Calculated properties

PBEsol gives the ScNi$_2$Al$_2$(100) surface in P4/nmm, No. 129 (film 7.6 angstroms in thickness) a surface energy per unit area of 1.70 J/m2. v2-sregTM predicts that the ZrRuPdGa(100) surface in I$\bar{4}$m2, No. 119 (film 6.3 angstroms in thickness) has a DOS near E$_F$ (about ±0.2 eV) of 0.794 states/eV per atom. rMS-RPBEl predicts that CaPd$_2$PAs in I4mm, No. 107 (remark: doubtful: it includes the strain energy of another functional's geometry) has an E$_f$ of -0.79 eV/atom. HSE06 gives a substitutional Sn impurity at the Ga site in a sheet of In$_3$GaSe$_3$S (substitution level 1/4) (remark: doubtful: it includes the strain energy of another functional's geometry) an energy of substitution of 1.64 eV.